gaseous BH3(OMe2), name: (dimethyl ether)trihydridoboron
functional: binary-encounter-Bethe (BEB) theory on Hartree-Fock orbitals with an ωB97M-V threshold
remark: not checked against measurements
total electron-impact ionization cross section at 100 eV: 9.89 Å²
total electron-impact ionization cross section at 200 eV: 7.92 Å²
total electron-impact ionization cross section at 500 eV: 4.67 Å²
total electron-impact ionization cross section at 1000 eV: 2.84 Å²

gaseous GeMe4, name: tetramethylgermane
functional: binary-encounter-Bethe (BEB) theory on Hartree-Fock orbitals with an ωB97M-V threshold
remark: not checked against measurements
total electron-impact ionization cross section at 100 eV: 15.1 Å²
total electron-impact ionization cross section at 200 eV: 11.7 Å²
total electron-impact ionization cross section at 500 eV: 6.70 Å²
total electron-impact ionization cross section at 1000 eV: 4.02 Å²

gaseous TMDSO, name: 1,1,3,3-tetramethyldisiloxane
functional: binary-encounter-Bethe (BEB) theory on Hartree-Fock orbitals with an ωB97M-V threshold
remark: not checked against measurements
total electron-impact ionization cross section at 100 eV: 18.7 Å²
total electron-impact ionization cross section at 200 eV: 14.7 Å²
total electron-impact ionization cross section at 500 eV: 8.57 Å²
total electron-impact ionization cross section at 1000 eV: 5.18 Å²

gaseous GaMe2(OCH2CF3), name: dimethyl(2,2,2-trifluoroethoxo)gallium
functional: binary-encounter-Bethe (BEB) theory on Hartree-Fock orbitals with an ωB97M-V threshold
remark: not checked against measurements
total electron-impact ionization cross section at 100 eV: 15.9 Å²
total electron-impact ionization cross section at 200 eV: 13.8 Å²
total electron-impact ionization cross section at 500 eV: 8.79 Å²
total electron-impact ionization cross section at 1000 eV: 5.55 Å²

gaseous Zn(NCO)2, name: bis(isocyanato)zinc
functional: binary-encounter-Bethe (BEB) theory on Hartree-Fock orbitals with an ωB97M-V threshold
remark: not checked against measurements
total electron-impact ionization cross section at 100 eV: 10.5 Å²
total electron-impact ionization cross section at 200 eV: 9.27 Å²
total electron-impact ionization cross section at 500 eV: 6.04 Å²
total electron-impact ionization cross section at 1000 eV: 3.86 Å²

gaseous OEt, name: ethoxyl radical
functional: binary-encounter-Bethe (BEB) theory on Hartree-Fock orbitals with an ωB97M-V threshold
remark: not checked against measurements; a structure keeps a stray imaginary mode
total electron-impact ionization cross section at 100 eV: 6.48 Å²
total electron-impact ionization cross section at 200 eV: 5.36 Å²
total electron-impact ionization cross section at 500 eV: 3.24 Å²
total electron-impact ionization cross section at 1000 eV: 1.99 Å²

gaseous SiCl2(NH2)2, name: diaminodichlorosilane
functional: binary-encounter-Bethe (BEB) theory on Hartree-Fock orbitals with an ωB97M-V threshold
remark: not checked against measurements
total electron-impact ionization cross section at 100 eV: 13.2 Å²
total electron-impact ionization cross section at 200 eV: 10.4 Å²
total electron-impact ionization cross section at 500 eV: 6.05 Å²
total electron-impact ionization cross section at 1000 eV: 3.65 Å²

gaseous SbHF2, name: difluorohydridoantimony
functional: binary-encounter-Bethe (BEB) theory on Hartree-Fock orbitals with an ωB97M-V threshold
remark: not checked against measurements
total electron-impact ionization cross section at 100 eV: 5.75 Å²
total electron-impact ionization cross section at 200 eV: 4.90 Å²
total electron-impact ionization cross section at 500 eV: 3.07 Å²
total electron-impact ionization cross section at 1000 eV: 1.91 Å²

gaseous SnCl3(OSiH3), name: trichloro(siloxo)tin
functional: binary-encounter-Bethe (BEB) theory on Hartree-Fock orbitals with an ωB97M-V threshold
remark: not checked against measurements
total electron-impact ionization cross section at 100 eV: 16.1 Å²
total electron-impact ionization cross section at 200 eV: 12.6 Å²
total electron-impact ionization cross section at 500 eV: 7.27 Å²
total electron-impact ionization cross section at 1000 eV: 4.38 Å²

gaseous ZrCl2Br2, name: dibromodichlorozirconium
functional: binary-encounter-Bethe (BEB) theory on Hartree-Fock orbitals with an ωB97M-V threshold
remark: not checked against measurements; Hartree-Fock's electronic state may differ from DFT's
total electron-impact ionization cross section at 100 eV: 16.0 Å²
total electron-impact ionization cross section at 200 eV: 12.3 Å²
total electron-impact ionization cross section at 500 eV: 7.05 Å²
total electron-impact ionization cross section at 1000 eV: 4.23 Å²

gaseous AlH2(OSiMe3), name: dihydrido(trimethylsiloxo)aluminium
functional: binary-encounter-Bethe (BEB) theory on Hartree-Fock orbitals with an ωB97M-V threshold
remark: not checked against measurements
total electron-impact ionization cross section at 100 eV: 15.9 Å²
total electron-impact ionization cross section at 200 eV: 12.5 Å²
total electron-impact ionization cross section at 500 eV: 7.24 Å²
total electron-impact ionization cross section at 1000 eV: 4.36 Å²

gaseous MeOH, name: methanol
functional: binary-encounter-Bethe (BEB) theory on Hartree-Fock orbitals with an ωB97M-V threshold
remark: not checked against measurements
total electron-impact ionization cross section at 100 eV: 4.77 Å²
total electron-impact ionization cross section at 200 eV: 3.97 Å²
total electron-impact ionization cross section at 500 eV: 2.41 Å²
total electron-impact ionization cross section at 1000 eV: 1.48 Å²

gaseous GeCl(OH)3, name: chlorotrihydroxygermane
functional: binary-encounter-Bethe (BEB) theory on Hartree-Fock orbitals with an ωB97M-V threshold
remark: not checked against measurements
total electron-impact ionization cross section at 100 eV: 10.4 Å²
total electron-impact ionization cross section at 200 eV: 8.70 Å²
total electron-impact ionization cross section at 500 eV: 5.30 Å²
total electron-impact ionization cross section at 1000 eV: 3.26 Å²

gaseous TaCl5(SMe2), name: pentachloro(dimethyl sulfide)tantalum
functional: binary-encounter-Bethe (BEB) theory on Hartree-Fock orbitals with an ωB97M-V threshold
remark: not checked against measurements; Hartree-Fock's electronic state may differ from DFT's
total electron-impact ionization cross section at 100 eV: 26.5 Å²
total electron-impact ionization cross section at 200 eV: 20.7 Å²
total electron-impact ionization cross section at 500 eV: 12.0 Å²
total electron-impact ionization cross section at 1000 eV: 7.21 Å²

gaseous GeO(OH), name: hydroxooxogermanium
functional: binary-encounter-Bethe (BEB) theory on Hartree-Fock orbitals with an ωB97M-V threshold
remark: not checked against measurements; its ionization threshold is unsure
total electron-impact ionization cross section at 100 eV: 5.73 Å²
total electron-impact ionization cross section at 200 eV: 4.76 Å²
total electron-impact ionization cross section at 500 eV: 2.90 Å²
total electron-impact ionization cross section at 1000 eV: 1.78 Å²

gaseous CH2=C=CH2, name: allene
functional: binary-encounter-Bethe (BEB) theory on Hartree-Fock orbitals with an ωB97M-V threshold
remark: not checked against measurements
total electron-impact ionization cross section at 100 eV: 6.86 Å²
total electron-impact ionization cross section at 200 eV: 5.39 Å²
total electron-impact ionization cross section at 500 eV: 3.13 Å²
total electron-impact ionization cross section at 1000 eV: 1.89 Å²